DFT results

PET-MAD-S 1.6 (machine-learned potential) gives LaYAgAl [P4mm, No. 99] a mean atomic volume of 25.5 Å3/atom.
DFT-PBEsol gives TiTa2Mo5 [I4/mmm] a formation energy of -0.14 eV/atom.
HISS predicts that Zn3Al [C2/m, No. 12] (remark: without LO-TO splitting) has a highest optical phonon frequency at Γ of 282 cm⁻¹.
SevenNet-0 (machine-learned potential) gives Ni3In2Se2 shandite (P = 8 GPa) a mean atomic volume of 16.0 Å3/atom.